Cu substituting for Al at the coincidence interface of RuAl(110) with Ti(0001), one solute atom per 1.26 nm², matched at 10:18 surface cells, rotated by 5.3°, Ti strained by -2.2% and -4.2% by DFT-r2SCAN (remark: this method missed its lab check; an idealized interface, with no sites tried inside the Ti; a lower structure may exist; a lower, rearranged form isn't counted; the conductor would break within itself first) => ΔW_sep per solute atom (Rice-Wang), solute on the Ti fracture surface, negative for embrittlement 1.67 eV, ΔW_sep (solute on the Ti fracture surface) 0.21 J/m2
Sn at the Σ3 symmetric tilt boundary with (111) boundary plane and [1-10] tilt axis in fcc Rh, one solute atom per 0.75 nm² by RPBE (remark: only its sign in r2SCAN was checked against measurements) => change in ideal work of separation per segregant atom, Rice-Wang thermodynamic model, segregant at its most favourable site on either fracture surface (negative if embrittling) -1.18 eV
La at the Cu(111)/TiN(111) coincidence interface with N-terminated TiN, one solute atom per 0.66 nm², matched at 4:3 surface cells, rotated by 30°, TiN strained by -2.4% and -2.4% by DFT-PBEsol (remark: the same calculation in r2SCAN missed its lab check; an idealized interface, with no sites tried inside the TiN; may depend strongly on the coverage; the two sides sheared, so it depends on the coverage) => Rice-Wang embrittlement energy per solute atom, signed negative for embrittlers and positive for cohesion enhancers, solute ending up on the TiN fracture surface -5.48 eV
Cu substituting for Ti at the Σ13 (510)[001] symmetric tilt grain boundary in rock-salt TiN, one solute atom per 0.91 nm² by DFT-PBEsol (remark: not checked against measurements) => change in ideal work of separation per segregant atom, Rice-Wang thermodynamic model, segregant at its most favourable site on either fracture surface (negative if embrittling) -0.68 eV
vanadium segregated at the Mo(001)∥TiN(001) coincidence interface, one solute atom per 0.79 nm², matched at 8:9 surface cells, rotated by 45°, TiN strained by -0.7% and -0.7% by RPBE (remark: the same calculation in r2SCAN missed its lab check; an idealized interface, with no sites tried inside the TiN) => ΔW_sep per solute atom (Rice-Wang), solute on the Mo fracture surface, negative for embrittlement 0.13 eV
Ta at the fcc Cu Σ27(115)[1-10] symmetric tilt grain boundary, one solute atom per 1.00 nm² by DFT-r2SCAN (remark: only its sign was checked against measurements) => change in ideal work of separation per segregant atom, Rice-Wang thermodynamic model, segregant at its most favourable site on either fracture surface (negative if embrittling) 0.33 eV, W_sep(segregated) − W_sep(clean), solute at the lowest-energy site on either fracture surface 0.05 J/m2
Ru substituting for Si at the Σ5 (310)[001] symmetric tilt grain boundary in fluorite NiSi2, one solute atom per 0.92 nm² by DFT-r2SCAN (remark: not checked against measurements; may depend strongly on the coverage; the fracture surfaces are metastable; the cut leaves faces that lie above the crystal's plain ones) => free-surface minus interface segregation energy per solute atom (Rice-Wang, negative = embrittling), with the solute at its as-cleaved surface site 1.36 eV, change in the Griffith work of interfacial separation due to the solute (solute left at the site where cleavage finds it) 0.24 J/m2, surface segregation energy from a substitutional site in bulk NiSi₂, solute left at its as-cleaved site (negative if bound) 0.91 eV
Sb at the Σ7 [-111] symmetric tilt boundary with a (321) boundary plane in bcc Mo, one solute atom per 0.93 nm² by DFT-PBEsol (remark: only its sign in r2SCAN was checked against measurements) => free-surface minus interface segregation energy per solute atom (Rice-Wang, negative = embrittling), with the solute at its as-cleaved surface site -1.38 eV
B at the Cu(111)/Ta-terminated rock-salt TaN(111) coincidence interface, one solute atom per 0.72 nm², matched at 13:9 surface cells, rotated by 13.9°, TaN strained by -2.3% and -2.3% by DFT-r2SCAN (remark: this method missed its lab check; an idealized interface, with no sites tried inside the TaN; the partner has distorted; the conductor would break within itself first) => ΔW_sep per solute atom (Rice-Wang), solute on the Cu fracture surface, negative for embrittlement 1.47 eV, ΔW_sep (solute on the Cu fracture surface) 0.33 J/m2
Zn segregant at the Σ3 (112)[1-10] STGB in bcc W, one solute atom per 0.74 nm² by DFT-r2SCAN (remark: only its sign was checked against measurements) => free-surface minus interface segregation energy per solute atom (Rice-Wang, negative = embrittling), with the solute at its as-cleaved surface site -1.33 eV, change in the Griffith work of interfacial separation due to the solute (solute left at the site where cleavage finds it) -0.29 J/m2
Ti substituting for W at the coincidence interface of tetragonal WSi2(110) with N-terminated TiN(111), one solute atom per 0.71 nm², matched at 4:9 surface cells, rotated by 0.2°, TiN strained by 1.2% and 0.4% by DFT-PBEsol (remark: the same calculation in r2SCAN missed its lab check; an idealized interface, with no sites tried inside the TiN; the fracture surfaces are metastable) => Rice-Wang embrittlement energy per solute atom, signed negative for embrittlers and positive for cohesion enhancers, solute ending up on the TiN fracture surface -2.51 eV
W substituting for Ni at the (011) twin boundary in MnP-type NiSi, one solute atom per 0.66 nm² by RPBE (remark: not checked against measurements) => change in ideal work of separation per segregant atom, Rice-Wang thermodynamic model, segregant at its most favourable site on either fracture surface (negative if embrittling) 0.09 eV
Re at the coincidence interface of Cu(111) with bcc Ta(110), one solute atom per 0.78 nm², matched at 14:10 surface cells, rotated by 10.2°, Ta strained by 3.1% and -2.7% by RPBE (remark: the same calculation in r2SCAN missed its lab check; an idealized interface, with no sites tried inside the Ta; the conductor would break within itself first) => ΔW_sep per solute atom (Rice-Wang), solute on the Ta fracture surface, negative for embrittlement 0.32 eV
molybdenum substituting for silicon at the (211) twin boundary in C11b WSi₂, one solute atom per 0.85 nm² by RPBE (remark: not checked against measurements) => change in ideal work of separation per segregant atom, Rice-Wang thermodynamic model, segregant at its most favourable site on either fracture surface (negative if embrittling) 0.14 eV
Zn replacing Si at the (131) twin boundary in C54-phase TiSi₂, one solute atom per 0.73 nm², with a the shortest axis and c the longest by DFT-PBEsol (remark: not checked against measurements) => free-surface minus interface segregation energy per solute atom (Rice-Wang, negative = embrittling), with the solute at its as-cleaved surface site 0.03 eV
Al on the Ni sublattice at the coincidence-matched interface of Si-terminated NiSi₂(111) and N-terminated TiN(111), one solute atom per 0.88 nm², matched at 7:12 surface cells, rotated by 10.9°, TiN strained by -2.8% and -2.8% by DFT-r2SCAN (remark: this method missed its lab check; an idealized interface, with no sites tried inside the TiN; may not be fully relaxed; the conductor would break within itself first; the fracture surfaces are metastable) => Rice-Wang embrittlement energy per solute atom, signed negative for embrittlers and positive for cohesion enhancers, solute ending up on the TiN fracture surface -0.96 eV, change in work of separation per unit area, solute on the TiN fracture surface -0.17 J/m2
Zr at the coincidence interface of Cu(111) with Al-terminated wurtzite AlN(0001), one solute atom per 0.72 nm², matched at 13:9 surface cells, rotated by 13.9°, AlN strained by -2.2% and -2.2% by DFT-PBEsol (remark: the same calculation in r2SCAN missed its lab check; an idealized interface, with no sites tried inside the AlN; the conductor would break within itself first; includes a transfer of charge that parted faces wouldn't have) => Rice-Wang embrittlement energy per solute atom, signed negative for embrittlers and positive for cohesion enhancers, solute ending up on the AlN fracture surface 1.69 eV
Sb on a Si site at the Si-terminated CoSi₂(111)/bilayer graphene coincidence interface, one solute atom per 1.10 nm², matched at 3:7 surface cells, rotated by 10.9°, graphene strained by 0.1% and 0.1% by rev-vdW-DF2 (remark: the same calculation in r2SCAN missed its lab check; an idealized interface, with no sites tried inside the graphene) => change in work of separation per solute atom (Rice-Wang model, solute left on the graphene surface, negative for embrittlement) 4.51 eV
nickel segregated at the Rh(111)∥N-terminated wz-AlN(000-1) coincidence interface, one solute atom per 0.75 nm², matched at 4:3 surface cells, rotated by 30°, AlN strained by -0.1% and -0.1% by RPBE (remark: the same calculation in r2SCAN missed its lab check; an idealized interface, with no sites tried inside the AlN) => ΔW_sep per solute atom (Rice-Wang), solute on the Rh fracture surface, negative for embrittlement 0.24 eV
Co substituting for Al at the Σ5 (210)[001] symmetric tilt grain boundary in RuAl with the CsCl structure, one solute atom per 1.19 nm² by RPBE (remark: not checked against measurements) => change in ideal work of separation per segregant atom, Rice-Wang thermodynamic model, segregant at its most favourable site on either fracture surface (negative if embrittling) 0.07 eV